Computed values

At the HSE06 hybrid DFT level, an Au-on-Si substitution in 4H-SiC (space group #186) (4H polytype, charge +1, spin 1, on the hexagonal site of Si, about Cs symmetry, nucleus: C with 3 Si at 1.86 Å and 1 Au at 2.12 Å, 3.47 Å from the atom with the most spin) (remark: the ground state is unsure) shows an isotropic ¹³C hyperfine coupling constant of 18.2 MHz, an axial component b of the carbon-13 hyperfine tensor (A∥ = a + 2b) of 17.5 MHz, a spin-up minus spin-down electron count in the atom's Voronoi cell of 0.390 electrons, an integrated s spin density inside the atomic PAW sphere of 0.012 electrons and a local p-channel spin population (PAW-sphere projection) of 0.209 electrons.